LAK on r2SCAN geometries run on amorphous InGaZnO4 of low density (5.53 g/cm³), Ga atom (bonded to 4 O at 1.83 to 1.90 Å) (the 3rd highest in coupling of 4 such), defect-free, quenched sample 2 (remark: such values missed their lab check; a learned potential made the glass) finished: nuclear quadrupole coupling constant C_Q of ⁷¹Ga = 14.2 MHz